Computed values

| Compound | Symmetry | Method | ion-clamped dielectric constant (r²SCAN) | experiment |
|---|---|---|---|---|
| orthorhombic Ba₂BiInS₅ | Cmc2₁ | r2SCAN meta-GGA | 6.27 | - |
| Cu3NbO4 | Cmmm | r2SCAN meta-GGA | 7.21 | - |
| rhombohedral KSrF₃ | R3c | r2SCAN meta-GGA | 1.95 | - |
| orthorhombic CsNO₂ | Amm2 | r2SCAN meta-GGA | 2.47 | - |
| orthorhombic Na₂SiS₃ | Cmc2₁ | r2SCAN meta-GGA | 3.52 | - |
| trigonal BaCd₂P₂ | P-3m1 | r2SCAN meta-GGA | 10.13 | - |
| orthorhombic ordered In₀.₅Ga₀.₅Br | Pmma | r2SCAN meta-GGA | 7.30 | - |
| monoclinic Cu₂ZnB₂Se₅ | C2 | r2SCAN meta-GGA | 8.59 | - |
| rhombohedral Na₂GeTeO₆ | R3 | r2SCAN meta-GGA | 3.03 | - |
| orthorhombic Rb₂TeSe₂ | Cmc2₁ | r2SCAN meta-GGA | 6.40 | - |
| orthorhombic LaTeCl | Pnma | r2SCAN meta-GGA | 7.40 | - |
| trigonal RuAs₂O₆ | P-31m | r2SCAN meta-GGA | 6.62 | - |
| orthorhombic Na₂MgSiO₄ | Pna2₁ | r2SCAN meta-GGA | 2.41 | - |
| rhombohedral ZnIn2S4 | R3m | r2SCAN meta-GGA | 6.82 | ZnIn2S4 (phase not stated): electronic permittivity = 6 (in the basal plane, 300 K, uniaxial (non-spinel) modification, infrared) |
| monoclinic BaSn₂S₃ | Cm | r2SCAN meta-GGA | 8.89 | - |
| NaLi(N3)2 | P-1 | r2SCAN meta-GGA | 2.57 | - |
| tetragonal Na₂SnSb₂ | I-42d | r2SCAN meta-GGA | 10.81 | - |
| orthorhombic Ra₂SrBr₆ | Immm | r2SCAN meta-GGA | 3.07 | - |
| monoclinic Al₃PS₃ | Pm | r2SCAN meta-GGA | 5.25 | - |
| monoclinic Li₁₀Hf₂MoN₈ | C2/m | r2SCAN meta-GGA | 5.55 | - |
| monoclinic Zn₂(NH₂)Br₃ | Pc | r2SCAN meta-GGA | 3.40 | - |
| tetragonal CsSn₂IBr₄ | I4/mcm | r2SCAN meta-GGA | 4.75 | - |
| monoclinic LiSbO₂ | C2/c | r2SCAN meta-GGA | 4.80 | - |
| Rb2GaBrF4 | P4/mmm | r2SCAN meta-GGA | 2.44 | - |